Simulation summary

## ordered Sn0.5Ge0.5Se0.5Te0.5 (Pmn21, No. 31), [001] axis strained uniaxially by +2%
TASK results
theoretical band gap: 0.78 eV

## TaNbCN (Pm, No. 6)
PW91 results
theoretical band gap: 0.00 eV